Calculated properties

Calculations on the neutral Vac_Si defect (next to 2 Ge, 3 Si and 5 W) in MoW2Ge2Si4 (#8) (27-atom cell, from the pure elements) with r2SCAN+SOC (remark: doubtful: it includes the strain energy of another functional's geometry) yield a defect formation energy of 2.46 eV. With rigid-ion Morse (force field), we obtain for Sn3TiBa4O12 (#229) a volume of 13.7 Å³/atom.